- polar orthorhombic (Pca21) ZrO2 with Sc on 12.5% of the cation sites and compensating vacancies on 3.12% of the O sites, (001) film at 0% biaxial strain, one quasi-random Zr28Sc4O62 cell: r2SCAN+rVV10 mass density ρ 5.721 g/cm3, effective frequency of the polar phonons 262 cm⁻¹
- copper (Cu) (Fm-3m), randomly distributed substitutional Nb on Cu sites, 12.0 per 100 lattice sites: DFT (PBEsol) ρ_calc 9.11 g/cm3, volume change relative to the perfect crystal with the same number of lattice sites (uncertainty at least 0.5 percentage points) 8.5 %
- polar orthorhombic Hf0.5Zr0.5O2 (space group Pca2_1) with 6.25% of the cations replaced by La and 3.12% of the anions replaced by H, stress-free, one quasi-random Hf15Zr15La2O62H2 cell: r2SCAN+rVV10 mass density ρ 8.093 g/cm3, effective frequency of the polar phonons 309 cm⁻¹
- GaN (wurtzite), Sr content 8.33% and Sn content 8.33% of cation sites, stress-free, one quasi-random Ga40Sr4Sn4N48 cell: r2SCAN+rVV10 mass density ρ 6.062 g/cm3, effective polar phonon frequency perpendicular to the c axis 508 cm⁻¹, effective polar phonon frequency along c 480 cm⁻¹
- solid Fe(C7H6N)(C5H5) (C7H6N has SMILES N#CC[c-]1cccc1), molecular crystal, space group P21/c, 4 formula units per primitive cell: rev-vdW-DF2 D_calc 1.559 g/cm3, cell edge length parallel to the unique axis 7.482 Å, lowest zone-center optical phonon frequency 28 cm⁻¹
- amorphous Ni45Al30N25, melt-quenched, begun with parallel moments: DFT (PBEsol) (remark: its elements have begun to separate, so it may depend on the cell's size; a learned potential made the glass) dens. 5.72 g/cm3
- polar Pca2₁ Hf0.5Zr0.5O2 with cation-site fractions of 3.12% Ba and 6.25% Ta, stress-free, one quasi-random Zr15Hf14Ta2BaO64 cell: r2SCAN+rVV10 mass density ρ 8.262 g/cm3, effective frequency of the polar phonons 297 cm⁻¹
- solid Cd(C6H10NS2)2(py) (C6H10NS2 has SMILES S=C([S-])N1CCCCC1), molecular crystal, space group P21/c, 4 formula units per primitive cell: rev-vdW-DF2 D_calc 1.660 g/cm3, cell edge length parallel to the unique axis 9.751 Å